We ran DFT-LDA on a 5-layer stack of InSe in AbbA BccB AbbA CaaC AbbA stacking (stacking written from the bottom layer up, anion sites capitalized) (remark: not checked against measurements) and found that its mean electrostatic potential at layer 2's atoms minus layer 1's (from the bottom) is 2.8 mV, its mean electrostatic potential at layer 3's atoms minus layer 2's (from the bottom) is 18.5 mV, its mean electrostatic potential at layer 4's atoms minus layer 3's (from the bottom) is 13.4 mV and its mean electrostatic potential at layer 5's atoms minus layer 4's (from the bottom) is -38.6 mV.